rhombohedral GeTi$_2$ (R$\bar{3}$m, rhombohedral) was studied in LDA, where its average DOS within approximately ±0.2 eV of the Fermi level equals 0.617 states/eV per atom and its mean carrier speed at the Fermi energy equals 1.898 10⁵ m/s.
hexagonal BCV (P$\bar{6}$m2, hexagonal) (+2.4% (11$\bar{2}$0) biaxial strain, out-of-plane dimension fixed) was studied in r²SCAN, where its average DOS within approximately ±0.2 eV of the Fermi level equals 0.582 states/eV per atom and its mean carrier speed at the Fermi energy equals 4.071 10⁵ m/s.